{"compound": "InGaZnO₄", "space_group": "P2/m", "system": "tin–vacancy complex (Sn_In–V_Ga), cations ordered, energetically most favourable configuration at each charge", "method": "DD-r2SCAN", "remark": "the supercell may bias an open shell's anisotropy; not checked against measurements", "gradient of formation energy against tensile biaxial strain, (001) plane, charge -1, p-type limit (EF at VBM) [meV/%]": -89, "formation energy strain slope, uniaxial tension ∥ [100], q = -1, EF − E_VBM = 0 [meV/%]": -11}